DFT results

Task: estimate the rev-vdW-DF2 result for CH3CHC(O)CHCHCHCH(ads) on Ni(111) (remark: close to its periodic image, so may depend on the cell's size).
Answer: shortest bond from adsorbate C to surface Ni 1.91 Å, shortest bond from adsorbate O to surface Ni 1.93 Å, longest C-C bond length within the adsorbate 1.50 Å and C-O bond length within the adsorbate 1.32 Å